BiScWO6 (P-31c, #163), (10-10) facet, outermost layer Sc (out of ScW), subsurface 2 O, 2 O, W (out of ScW) and 2 O, from the bulk band edges by HSE06 => E_vac − E_VBM 5.04 eV
Mn3O2(BO3) (Pbam, #55), (001) facet, outermost layer Mn3O4, subsurface Mn3O6B2, from the bulk band edges by r2SCAN+U => E_vac − E_VBM 4.78 eV
HgCdS2 (R3m, #160), (11-20) facet, outermost layer HgCdS2, subsurface HgCdS2, from the bulk band edges by r2SCAN+rVV10 => E_vac − E_VBM 5.93 eV
HgTe (P3221), (10-12) surface, ending in Te over Hg3Te, from the bulk band edges by r2SCAN+rVV10 => E_vac − E_VBM 5.02 eV; vs experiment: HgTe (F-43m): ionisation energy = 5.5 eV (photoelectric threshold)